First-principles data

Compound & Space group & Method & Result \\
\hline
SrCoSb & P6$_{3}$/mmc & SevenNet-0 (machine-learned potential) & C$_{44}$ 20.20 GPa; Poisson's ratio ν$_{H}$ in the Hill approximation 0.317; isotropic aggregate V$_{P}$ 3.695 km/s; transverse wave speed c$_{T}$ in a polycrystalline solid 1.912 km/s; Debye temperature from elastic wave velocities 215.3 K \\
Ag2C2N2SeS & Pm & SCAN0 & calculated direct gap E$_{g}$,dir 4.331 eV \\